crystal	space group	case	functional	remark	highest zone-center phonon [cm-1]
zincblende magnesium selenide	F-43m	(111)-plane biaxial strain: +2.4%, cell clamped out of plane	DFT (PBEsol)	without LO-TO splitting	253